DFT results

crystal  space group  case  measured  method  remark  result
Cu3Se2Te  P3m1, No. 156  +2% biaxial strain in the (0001) plane  -  PBEsol  doubtful  direction-averaged in-plane stress σip (positive for tension) 2.620 GPa
Mg2SSe  P3m1  -  -  BLYP  -  electron effective mass 0.23 m0
Pd2Si (dipalladium silicide)  P-62m, No. 189  -3% biaxial strain in the (0001) plane  -  r2SCAN  -  density of states N(E) averaged over approximately EF ± 0.2 eV 0.226 states/eV per atom; strain energy 14.12 meV atom⁻¹; direction-averaged in-plane stress σip (positive for tension) -5.785 GPa
Fe2SSe  P21/m  -  -  LDA  -  magnetic moment per atom 0.00 μB per atom
CsLiCrO4  F-43m  -  -  AM05  -  calculated minimum direct band gap 3.046 eV
CoFe  Cmmm  +1.5% uniaxial strain along [100]  unstrained CoFe (phase not stated): saturation moment per atom = 2.4 μB (293 K)  PBE  -  magnetic moment per atom 2.17 μB per atom
ZrSe2 (zirconium(IV) selenide)  -  sheet  -  LAK  -  electron affinity (EA) 5.02 eV
CdSnPSb  R3m, No. 160  -  -  PET-OMat-S (machine-learned potential)  -  lowest optical-branch frequency at the BZ center (negative for an imaginary mode) 41.87 cm^-1